Formula; System; Method; Remark; Result
thermal ALD of CuAl on Al/Cu-terminated η2-CuAl(001) (axes b < c < a) from Cu(hfac)2, then Al(N(CH3)2)3, then H2; doses: 10 Pa for 2 s then 100 Pa for 10 s then 100 Pa for 10 s, with 5 s purges, hfac: hexafluoroacetylacetonate; a mean-field microkinetic model on RPBE//rev-vdW-DF2 (worse than guessing on published processes); "this model missed its lab check; the precursor already loosens a ligand as it lands; the model has no sink for the precursor's carbon, so any that stays limits growth; saturation is unsure, as dense layers rebuild the surface; no growth of CuAl, with solid Al2O3 favoured; that may be false, as this functional puts deposition too far uphill; the co-reactant alone keeps depositing its own metal"; "net Al growth per cycle (100 °C) 0.00 atoms/nm²; net Cu growth per cycle (100 °C) 0.00 atoms/nm²; net Al growth per cycle (200 °C) 0.00 atoms/nm²; net Cu growth per cycle (200 °C) 0.00 atoms/nm²; net Al growth per cycle (300 °C) -0.0073 atoms/nm²; net Cu growth per cycle (300 °C) 0.00 atoms/nm²"
thermal ALD of Ni2Al3 on Al-terminated Ni2Al3(10-11) from Ni(PF3)4, then Al(CH3)3, then H2; doses: 10 Pa for 2 s then 100 Pa for 10 s then 100 Pa for 10 s, with 5 s purges; a mean-field microkinetic model on r2SCAN+rVV10//rev-vdW-DF2 (worse than guessing on published processes); "this model missed its lab check; saturation is unsure, as dense layers rebuild the surface; no growth of Ni2Al3; that may be false, as this functional puts deposition too far uphill"; "net Al growth per cycle (100 °C) 0.00 atoms/nm²; net Ni growth per cycle (100 °C) 0.00 atoms/nm²"
thermal ALD of NiAl on Al-terminated NiAl(100) from Ni(EtCp)2, then Al(CH3)2Cl, then H2; doses: 10 Pa for 2 s then 100 Pa for 10 s then 100 Pa for 10 s, with 5 s purges; a mean-field microkinetic model on RPBE//rev-vdW-DF2 (worse than guessing on published processes); "this model missed its lab check; the model has no sink for the precursor's carbon, so any that stays limits growth; no growth of NiAl, with solid C favoured; that may be false, as this functional puts deposition too far uphill; the co-reactant alone keeps depositing its own metal"; "net Al growth per cycle (300 °C) 0.00 atoms/nm²; net Ni growth per cycle (300 °C) 0.00 atoms/nm²"
thermal ALD of RuAl on Al/Ru-terminated RuAl(110) from RuCp2, then AlH3(N(CH3)3); doses: 10 Pa for 2 s then 100 Pa for 10 s, with 5 s purges; a mean-field microkinetic model on r2SCAN+rVV10//rev-vdW-DF2 (worse than guessing on published processes); "this model missed its lab check; the model has no sink for the precursor's carbon, so any that stays limits growth; the slab's lower magnetic state isn't used; the cycles deposit an excess of the co-reactant's metal, off the film's composition, with solid C favoured; the co-reactant alone keeps depositing its own metal"; "net Al growth per cycle (300 °C) 1.2e+07 atoms/nm²; net Ru growth per cycle (300 °C) 0.81 atoms/nm²"
thermal ALD of CoAl on Al/Co-terminated CoAl(110) from Co(Me-amd)2, then Al(CH3)3; doses: 10 Pa for 2 s then 100 Pa for 10 s, with 5 s purges, Me-amd: N,N'-dimethylacetamidinate; a mean-field microkinetic model on optB88-vdW//rev-vdW-DF2 (worse than guessing on published processes); "this model missed its lab check; the model has no sink for the precursor's carbon, so any that stays limits growth; the cycles deposit an excess of the co-reactant's metal, with solid C favoured; the co-reactant alone keeps depositing its own metal; not yet steady"; net Al growth per cycle (400 °C) 6.8 atoms/nm²
thermal ALD of CuAl2 on Al-terminated θ-CuAl2(001) from Cu(hfac)(cod), then Al(CH3)2Cl, then H2; doses: 10 Pa for 2 s then 100 Pa for 10 s then 100 Pa for 10 s, with 5 s purges, cod: 1,5-cyclooctadiene, hfac: hexafluoroacetylacetonate; a mean-field microkinetic model on r2SCAN+rVV10//rev-vdW-DF2 (worse than guessing on published processes); "this model missed its lab check; the precursor already loosens a ligand as it lands; the model has no sink for the precursor's carbon, so any that stays limits growth; saturation is unsure, as dense layers rebuild the surface; no growth of CuAl2, with solid Al2O3 favoured; that may be false, as this functional puts deposition too far uphill"; "net Al growth per cycle (100 °C) 0.00 atoms/nm²; net Cu growth per cycle (100 °C) 0.00 atoms/nm²"